DFT results

Compound	Space group	Case	Theory	Remark	Result
association complex formed by MoI4 and SiH2Cl2 in the gas phase before they exchange ligands to yield MoClI3 and SiH2ClI	-	spin triplet	PBE0-D3(BJ)//ωB97X-D3(BJ)	not checked against measurements	enthalpy at 298 K relative to the separated reactants -12.5 kJ/mol
the reaction SiHCl3(g) → 1/4 Si(s) + 3/4 SiCl4(g) + 1/2 H2(g)	-	-	rev-vdW-DF2	not checked against measurements	electronic reaction energy -0.01 eV; reaction free energy with each gas at 1 bar (200 °C) -0.08 eV; reaction free energy with each gas at 1 bar (300 °C) -0.09 eV; reaction free energy with each gas at 1 bar (400 °C) -0.10 eV
HfO2 (Pca2₁)	-	(001) film at -2% in-plane biaxial strain, single-domain switching, polar and nonpolar (spacer) layers trading places	DFT (LDA)	not checked against measurements	switching barrier 80.6 meV per formula unit; spontaneous polarization (half the charge switched along c) 62.2 μC/cm²
wurtzite gallium mononitride	No. 186	Mg_Ga defect, charge state -1, free-carrier scattering neglected, directionally averaged	PBEsol (partly with r2SCAN force constants) + T-matrix and Boltzmann transport	the same calculation in r2SCAN missed its lab check on dopants that give free carriers; the defect's scattering is probably a little low	lattice thermal conductivity at 300 K (1e17 defects/cm³) 224 W/(m K); lattice thermal conductivity at 300 K (1e18 defects/cm³) 223 W/(m K); lattice thermal conductivity at 300 K (1e19 defects/cm³) 211 W/(m K); lattice thermal conductivity at 300 K (1e20 defects/cm³) 156 W/(m K); lattice thermal conductivity at 300 K (1e21 defects/cm³) 71.3 W/(m K)
reaction Ru(cymene)(chd)* → Ru(chd)* + cymene* on Ru(0001) precovered with 10.1 H per nm²	-	1.59 nm² cell, chd: 1,3-cyclohexadiene, cymene: p-cymene	r2SCAN+rVV10//rev-vdW-DF2	the same calculation in rev-vdW-DF2 missed its lab check on clean surfaces' barriers; the search may have missed a lower arrangement of the layer; the path may rise further; any barrier to entering the layer is left out; only an estimate, as no saddle converged	energy of the transition state relative to the gas-phase reactant -0.88 eV
nitrogen-on-oxygen substitutional defect in In2O3 (amorphous)	-	O site, pre-defect bonds to In of 2.07/2.08/2.14 Å, E_F = E_C, vs. ½N2 and ½O2	HISS	a learned potential made the glass; not checked against measurements, and a related check on crystals missed; a single hole may be bound too weakly; one site in one model	formation energy (charge 0) 4.67 eV
a-GaZnO (Ga:Zn = 5:1)	-	O atom (neighbours Ga at 1.82 Å (which has 4 O), Ga at 1.85 Å (4 O), Zn at 2.05 Å (5 O)), pristine, quenched model 2	r2SCAN ΔSCF	not checked against measurements; a learned potential made the glass	core-level O 1s binding-energy shift (relative to its element's mean in the defect-free film) -0.08 eV
clean (100) surface of TiN	-	reaction [C4H9S]* + Ru(C6H6)(chd) → [C4H9S]Ru(C6H6)* + chd (Ru(C6H6)(chd) = (benzene)(1,3-cyclohexadiene)ruthenium) at a full inhibitor layer of butanethiol (bound by BuSH → C4H9S* + ½ H2; 5.6 per nm²), less one molecule per cell,, surface cell area 1.78 nm²	optB88-vdW//r2SCAN+rVV10	not checked against measurements; a higher saddle may lie on the way; from a constrained structure, not a true saddle; the reference layer relaxed to a lower form	transition-state energy (relative to the separated reactants) 3.40 eV; activation barrier (from the adsorbed state) 4.21 eV